With LAK on r2SCAN geometries, we obtain for a Ga atom (bonded to 4 O; to 5 O without the defect; 3.60 Å from the defect) at interstitial H (charge -1; as a hydroxyl; nearest metals Ga at 2.4 Å, Ga at 2.6 Å, Zn at 2.9 Å, In at 2.9 Å and Zn at 3.0 Å) in non-crystalline InGaZnO4 (remark: such values missed their lab check; a learned potential made the glass; it may ionize in a larger cell; metals trap two of the electrons, and in HSE06 such forms are almost never as stable as charge +1; includes a lasting rearrangement of the glass) a gallium-71 quadrupolar coupling C_Q of -12.6 MHz.